Computed values

DFT (r2SCAN) predicts that AgIrTi4 (#123) (external pressure of 8 GPa) has a lowest optical phonon at the zone centre (negative if imaginary) of 94.49 cm⁻¹.
PET-MAD-S 1.6 (machine-learned potential) predicts that AsIn3PSb (#156) has a lowest optical phonon at the zone centre (negative if imaginary) of 37.43 cm⁻¹, a mean lattice thermal conductivity at 300 K of 11.65 W/(m K), a lattice thermal conductivity across the c axis at 300 K of 12.59 W/(m K), a lattice thermal conductivity along the c axis at 300 K of 9.768 W/(m K) and a mean lattice thermal conductivity at 300 K with a single isotope of each element of 11.69 W/(m K).
hybrid DFT (HSE06) predicts that CrTi4 (#87) has a lowest optical phonon at the zone centre (negative if imaginary) of 89.57 cm⁻¹.
DFT (r2SCAN) gives SrCaOTe (P63mc) a lowest optical phonon at the zone centre (negative if imaginary) of 47.36 cm⁻¹, a mean electronic relative permittivity of 4.314 and a long-wavelength refractive index (mean over directions) of 2.077.
hybrid DFT (HSE06) gives Se3Y2 (#12) (+3% biaxial strain in (001), no Poisson relaxation) a lowest optical phonon at the zone centre (negative if imaginary) of 65.97 cm⁻¹.
PET-OMAD-S (machine-learned potential) gives In5Ga2P7 (R3m) a lowest optical phonon at the zone centre (negative if imaginary) of 31.65 cm⁻¹, a mean lattice thermal conductivity at 300 K of 26.78 W/(m K), a lattice thermal conductivity across the c axis at 300 K of 28.54 W/(m K), a lattice thermal conductivity along the c axis at 300 K of 23.27 W/(m K) and a mean lattice thermal conductivity at 300 K with a single isotope of each element of 27.05 W/(m K).
DFT (r2SCAN) predicts that Ca3Cu2Mg (#123) (+1% biaxial strain parallel to (100)) has a lowest optical phonon at the zone centre (negative if imaginary) of 68.15 cm⁻¹.
PET-OMAD-S (machine-learned potential) gives C4GeSn (#156) a lowest optical phonon at the zone centre (negative if imaginary) of 30.41 cm⁻¹.
DFT-PBEsol gives AsAuSr (#187) a lowest optical phonon at the zone centre (negative if imaginary) of 42.34 cm⁻¹.
DFT (r2SCAN) gives CrO2Sn (#194) (+1.5% biaxial strain parallel to (11-20)) a lowest optical phonon at the zone centre (negative if imaginary) of 43.22 cm⁻¹.
DFT-PBEsol gives Ca2STe2Zn (#71) a lowest optical phonon at the zone centre (negative if imaginary) of -124.9 cm⁻¹, a mean electronic relative permittivity of 8.137 and a long-wavelength refractive index (mean over directions) of 2.853.
DFT-PBEsol gives AlCo7 (#225) a lowest optical phonon at the zone centre (negative if imaginary) of 97.87 cm⁻¹.
DFT-PBEsol predicts that hexagonal La2O3 ([0001], [11-20] shear strain component = +2.4%) has a lowest optical phonon at the zone centre (negative if imaginary) of 103.7 cm⁻¹, a mean lattice thermal conductivity at 300 K of 3.645 W/(m K), a lattice thermal conductivity across the c axis at 300 K of 3.765 W/(m K), a lattice thermal conductivity along the c axis at 300 K of 3.405 W/(m K) and a mean lattice thermal conductivity at 300 K with a single isotope of each element of 3.646 W/(m K).
DFT (r2SCAN) predicts that AgRbSe (#129) has a lowest optical phonon at the zone centre (negative if imaginary) of 33.67 cm⁻¹.
MACE-MPA-0 (machine-learned potential) gives CsH2Na (#160) a lowest optical phonon at the zone centre (negative if imaginary) of 50.16 cm⁻¹.
HSE06+D3 predicts that orthorhombic Sb2Se3 (#62) (uniaxial ε_[001] = +2%, ε_⊥ = 0) has a lowest optical phonon at the zone centre (negative if imaginary) of 14.27 cm⁻¹.
DFT (r2SCAN) predicts that NbRuNiCu (Pmmm) has a lowest optical phonon at the zone centre (negative if imaginary) of 158.0 cm⁻¹, an electron-phonon coupling constant λ of 0.108 and an electrons' mean free path at 300 K of 24.09 nm.
DFT-PBEsol predicts that In2Te (#12) has a lowest optical phonon at the zone centre (negative if imaginary) of 10.94 cm⁻¹.
vdW-DF2 gives WOF4 (I4) a lowest optical phonon at the zone centre (negative if imaginary) of 100.1 cm⁻¹.
r2SCAN+D3(BJ) gives Sr2SCl2 (R-3m) a lowest optical phonon at the zone centre (negative if imaginary) of 71.16 cm⁻¹, a mean lattice thermal conductivity at 300 K of 3.530 W/(m K), a lattice thermal conductivity across the c axis at 300 K of 4.769 W/(m K) and a mean lattice thermal conductivity at 300 K with a single isotope of each element of 3.555 W/(m K).
DFT (r2SCAN) gives Hg4SSeTe2 (P3m1) a lowest optical phonon at the zone centre (negative if imaginary) of 14.33 cm⁻¹.
DFT (r2SCAN) gives Ga5P4Sb (#44) (-0.5% biaxial strain parallel to (100)) a lowest optical phonon at the zone centre (negative if imaginary) of 62.23 cm⁻¹.
HSEsol gives Ag4LaY (F-43m) a lowest optical phonon at the zone centre (negative if imaginary) of 66.32 cm⁻¹.
DFT (r2SCAN) gives Ru3Sb2 (#164) a lowest optical phonon at the zone centre (negative if imaginary) of 98.48 cm⁻¹.